{"formula": "Y2PdSn", "sg": "P21/m", "xc": "DFT (r2SCAN)", "Vzz(Pd) [×10²¹ V/m²]": 13.0, "palladium electric field gradient (EFG) asymmetry parameter": 0.35, "Pd quadrupolar coupling constant CQ (absolute value) [MHz]": 207, "highest-frequency Pd NQR line [MHz]": 60.7, "Vzz(Sn) [×10²¹ V/m²]": -4.02, "tin electric field gradient (EFG) asymmetry parameter": 0.16}
{"formula": "TlSbO3", "sg": "P-31c", "xc": "r2SCAN+rVV10", "average Tl Bader charge [e]": 0.77, "average Sb Bader charge [e]": 3.03, "average O Bader charge [e]": -1.27}
{"formula": "Li2CdPuCl8", "sg": "P2/m", "xc": "r2SCAN+U", "unsigned on-site spin magnetic moment (Pu, w/ SOC) [Bohr magnetons]": 3.67, "net μ_spin (SOC) [μB per formula unit]": 3.85}
{"formula": "thiospinel copper thiochromite", "xc": "DFT (r2SCAN)", "net spin moment [Bohr magnetons per atom]": 0.73, "experiment": "saturation moment per atom 0.654 μB (normal spinel)"}